Simulation summary

Calculations on butylphosphonic acid adsorbed on hydroxylated monoclinic ZrO2(-111), with 4.5 bridging OH per nm² (1.33 nm² cell, gas at 10 Pa) with transition-state theory on rev-vdW-DF2//r2SCAN+rVV10 (remark: not checked against measurements; includes a rearrangement of the surface) yield a log10 of the equilibrium fractional coverage of the molecular (non-dissociated) precursor state at 250 °C, ignoring its reactions of 0.0.
Calculations on a free-standing 1.1 nm thick (100) film of Mo [Im-3m] (7 atomic layers) with PBEsol on rescaled r2SCAN geometries (remark: this method missed its lab check on elements' work functions) yield a work function of 4.03 eV.
With r2SCAN, we obtain for Ir on Si's site in 4H-SiC [P63mc] (on the hexagonal site of Si, net spin 2 μB at charge -1 and 3 μB at charge -2) a mass-weighted atomic displacement between the relaxed -1 and -2 charge states of 0.55 amu^½ Å and a maximum ionic displacement between the -1 and -2 charge states of 0.06 Å.
With HISS, we obtain for substitutional F on the O site in amorphous In-Zn-O (In:Zn = 5:1) (remark: a learned potential made the glass; not checked against measurements; the sites that gave a value needn't be typical) a σ(ΔE_rxn) over sites for filling V_O from ½F2 (q = +2 → +1, E_F = E_C) of 0.49 eV and a σ(ΔE_rxn) over sites for filling V_O from ½F2 (q = 0 → +1, E_F = E_C) of 0.82 eV.
With ωB97M-V//ωB97X-D3(BJ), we obtain for loss of neutral NH2 from Nb(NH2)2⁻ to form Nb(NH2)⁻ in the gas phase (remark: not checked against measurements) an energy change on dissociation at 0 K of 3.89 eV.
With r2SCAN-D4//ωB97X-D3(BJ), we obtain for the gas-phase dissociation InF3(PMe3) → InF3 + PMe3 (remark: not checked against measurements) a BDE at 0 K of 1.68 eV.
Calculations on interstitial Ti in Cu2O [Pn-3m] with G0W0@r2SCAN + r2SCAN relaxation energies (remark: a lower state may be missing; spin-orbit coupling matters here, and is left out; less sure for a partly filled d or f shell; a charge may not be stable; an unsure finite-size correction; not converged with the cell's size; not checked against measurements) yield a triple donor level (+3/+2) above E_v of -0.10 eV.
With G0W0@r2SCAN + r2SCAN+rVV10 relaxation energies, we obtain for lithium incorporated on the tungsten sublattice (Li_W) in 2H-WS2 [P6_3/mmc] (remark: a charge may not be stable; an unsure finite-size correction; a doubtful quasiparticle; not converged with the cell's size; not checked against measurements) a triple acceptor level (−2/−3) above E_v of 1.72 eV.
Calculations on an H atom (neighbours Zn at 1.70 Å (which has 3 O), In at 2.03 Å (5 O); nearest O at 2.49 and 2.59 Å; H at 1.84 Å) at an O vacancy holding two H (charge +1; as two H on metals; the missing O was bonded to 2 In and 2 Zn; nearest metals Zn at 1.8 Å, Zn at 2.4 Å, In at 2.5 Å, In at 2.6 Å and Zn at 2.7 Å) in amorphous In-Zn oxide (In:Zn = 1:3) with HSE06 on r2SCAN geometries (remark: a learned potential made the glass; the structure isn't a minimum in HSE06; this form is never the stable one in HSE06) yield an isotropic ¹H HFCC of 663 MHz, a principal value of A(¹H) with the smallest magnitude of 659 MHz, an A_mid(¹H) (hyperfine principal value of intermediate magnitude) of 664 MHz and a ¹H hyperfine interaction along the principal axis of strongest coupling of 667 MHz.
Calculations on the second intermediate in the aqueous cleavage of the In-N bond of In(OH)2(H2O)-NHIn(OH)2(H2O) (a cluster model of InN) by H3PO4 (3 further explicit waters, etchant at 1 mol/L, a path on which the metal first binds the new group; at this point: with the bond whole and a new group other than water on the metal) with ωB97M-V/SMD//B3LYP-D4 yield a WBI of the In–N bond to the leaving group of 0.43, a central In atomic charge (IAO) of 1.55 e and an IAO charge q(N) of the leaving atom of -1.00 e.
With r2SCAN, we obtain for an In atom (bonded to 6 O; 3.35 Å from the defect) at an O vacancy holding one H (charge -1; as H on metal; the missing O was bonded to 2 In and 1 Zn; nearest metals In at 1.6 Å, In at 1.8 Å, Zn at 2.3 Å, In at 3.2 Å and In at 3.3 Å) in amorphous indium-zinc oxide (1:1 In:Zn) (remark: not checked against measurements; a learned potential made the glass; the structure isn't a minimum in HSE06; it may ionize in a larger cell; metals trap two of the electrons, and in HSE06 such forms are almost never as stable as charge +1; without the cell's charged background, about 0.2 eV higher per unit of positive charge; with the core hole its sign may differ) a ΔE_B(In 1s, initial state) with respect to the pristine-film In average of -0.08 eV and a ΔE_B(In 1s, initial state) with respect to the same site in the defect-free cell of -0.22 eV.
With HSE06 on r2SCAN geometries, we obtain for an O atom (bonded to 1 Ga and 2 Zn; 2.64 Å from the defect) at interstitial H (charge +1; as a hydroxyl; nearest metals Zn at 2.4 Å, Zn at 2.6 Å, Zn at 2.9 Å, In at 2.9 Å and In at 3.4 Å) in amorphous In-Ga-Zn oxide (In:Ga:Zn = 1:1:2) (remark: such values missed their lab check; a learned potential made the glass) a ¹⁷O C_Q of 3.63 MHz.
With PBEsol, we obtain for monoclinic (P21/c) ZrO2 with La on 6.25% and Ge on 3.12% of cation sites and compensating vacancies on 1.56% of O sites (zero pressure, one Zr29La2GeO63 SQS) (remark: not checked against measurements) a minimum pseudocubic lattice parameter of 5.178 Å, an intermediate pseudocubic lattice parameter of 5.232 Å and a maximum pseudocubic lattice parameter of 5.325 Å.
Calculations on zirconium incorporated on the aluminum sublattice (Zr_Al) in α-Al2O3 (charge -1, spin 1, about C3 symmetry, nucleus: Al with 6 O at 1.82 to 2.01 Å, 3.45 Å from the atom with the most spin, mean of 3 alike) with HSE06 (remark: the isotropic part lacks core polarization) yield a smallest-magnitude principal value of the ²⁷Al hyperfine tensor of 8.53 MHz, a principal ²⁷Al hyperfine coupling of second-largest magnitude of 8.68 MHz and a largest-magnitude principal value of the ²⁷Al hyperfine tensor of 10.5 MHz.
With r2SCAN, we obtain for a Zn atom (neighbours O at 1.93, 2.04 and 2.08 Å; H at 1.82 Å; nearest metal Zn at 2.84 Å; 1.69 Å from the defect) at an O vacancy holding one H (charge 0; as H on metal; the missing O was bonded to 1 In, 1 Ga and 2 Zn; nearest metals Zn at 1.7 Å, Zn at 1.9 Å, Ga at 2.2 Å, In at 2.3 Å and Zn at 2.8 Å) in amorphous In-Ga-Zn-O (In:Ga:Zn = 1:3:6) (remark: a learned potential made the glass; it may ionize in a larger cell; this form is never the stable one in HSE06) an integrated s spin density within the atom's PAW sphere of 0.031 electrons, a p-orbital spin population in the atom's PAW sphere of 0.027 electrons and a d spin density integrated over the atom's PAW sphere of 0.015 electrons.
With PBE0-D3(BJ)//ωB97X-D3(BJ), we obtain for the gas-phase ligand exchange Pt(MeCp)(CH3)3 + Al(CH3)2Cl → Pt(MeCp)(CH3)2Cl + Al(CH3)3 (remark: not checked against measurements) a relative enthalpy ΔH of the singlet TS in step 2 of 2 at 298 K (separated reactants as zero) of 71.2 kJ mol⁻¹.
With rev-vdW-DF2, we obtain for the reaction Ru(hfac)2(CO)2* → Ru(CF3C(O)CC(CF3)O)(hfac)(CO)2* + H* on Ru(0001) (hfac: hexafluoroacetylacetonate) (remark: this method missed its lab check) an activation barrier relative to the adsorbed reactant of 1.19 eV and a transition-state energy relative to the gas-phase reactant of -2.16 eV.
Calculations on a free-standing (0001) slab, 0.8 nm thick, of molybdenum phosphide MoP [P-6m2] (5 atomic planes thick, molybdenum outermost on each side) with r2SCAN (remark: not checked against measurements; magnetic here, unlike the bulk, perhaps spuriously) yield an energy per atom relative to the bulk crystal at 0 K (excess atoms referenced to Mo metal) of 0.776 eV atom⁻¹ and a nominal-area surface energy γ (0 K, excess atoms at the chemical potential of bulk Mo metal) of 3.43 J m⁻².
With HISS, we obtain for one F atom replacing one O atom in a-InGaZnO4 (avg. over sites) (remark: a learned potential made the glass; not checked against measurements) an energy of reaction of ½F2 with the oxygen vacancy of charge 0 to give a filled site of charge +1 (Fermi level at the bottom of the conduction band, negative if energetically favourable) of -4.53 eV and an energy of reaction of ½F2 with the oxygen vacancy of charge +2 to give a filled site of charge +1 (Fermi level at the bottom of the conduction band, negative if energetically favourable) of -5.23 eV.
With r2SCAN, we obtain for an In atom (bonded to 6 O; 2.88 Å from the defect) at interstitial H (charge -1; as a hydroxyl; nearest metals Zn at 2.3 Å, Zn at 2.5 Å, In at 2.6 Å, In at 2.6 Å and In at 2.9 Å) in amorphous In-Ga-Zn-O (In:Ga:Zn = 3:1:2) (remark: such values missed their lab check, which had only other elements; a learned potential made the glass; it may ionize in a larger cell; metals trap two of the electrons, and in HSE06 such forms are almost never as stable as charge +1; the sign means little, as η is near 1) a ¹¹⁵In nuclear quadrupole coupling constant (C_Q) of -284 MHz and an EFG asymmetry parameter η of 0.92.
Calculations on the transition state of the gas-phase oxidative addition Rh(acac)(cod) + HI → RhH(acac)(cod)I (singlet path; acac: acetylacetonate, cod: 1,5-cyclooctadiene) with ωB97X-D3(BJ) yield an unsigned imaginary frequency ν_i of 116 cm^-1 and a total Hirshfeld charge of the reactant 1 fragment of 0.17 e.
With r2SCAN+rVV10, we obtain for a 4-atom Rh cluster on Cu(111) (lowest heaped or upright form) a closest Rh···Rh contact within the cluster of 2.42 Å, a shortest interatomic distance to Cu in the surface of 2.45 Å, an overall charge state of the cluster from Bader charge analysis of -0.30 e, a net spin magnetisation of the cluster by Hirshfeld partitioning of 4.7 Bohr magnetons and an E_adh, frozen free-cluster reference (positive = bound) of 7.35 eV.
Calculations on Rh [Fm-3m] (under a constant hydrostatic pressure of 4 GPa, in shear on (111) along [11-2], other stresses relaxed, stress and strain counted from the hydrostatic state) with r2SCAN yield a d(Rh–Rh) (most elongated Rh–Rh bond, shear strain γ = 0%) of 2.675 Å, a d(Rh–Rh) (most elongated Rh–Rh bond, shear strain γ = 1.4%) of 2.692 Å, a d(Rh–Rh) (most elongated Rh–Rh bond, shear strain γ = 3.5%) of 2.718 Å, a d(Rh–Rh) (most elongated Rh–Rh bond, shear strain γ = 7%) of 2.765 Å, a d(Rh–Rh) (most elongated Rh–Rh bond, shear strain γ = 10.5%) of 2.817 Å and a d(Rh–Rh) (most elongated Rh–Rh bond, shear strain γ = 12.2%) of 2.845 Å.
Calculations on a vacancy of S beside a vacancy of S in free-standing monolayer PdS2 (pentagonal) with HSE06 (remark: such values missed their lab check) yield a donor level (+1/0) above E_v of 0.35 eV, a donor level (+1/0) below E_c of 1.83 eV, an ε(+1/0) vs. vacuum of -5.85 eV, an acceptor level (0/−1) above E_v of 1.77 eV, an acceptor level (0/−1) below E_c of 0.42 eV and an ε(0/-1) vs. vacuum of -4.43 eV.